Calculated properties

## Ga4AsSb3 (space group R3m), +4.5% biaxial strain in the (0001) plane, other dimensions held
GGA-PBEsol results
calculated bandgap energy: 0.00 eV
experiment: unstrained GaAs0.25Sb0.75 (alloy, F-43m): band gap 0.68 eV (polycrystal, 300 K, optical)

## Nb2VN3 (space group Cm), +2% uniaxial strain along [001]
GGA-PBE results
calculated bandgap energy: 0.00 eV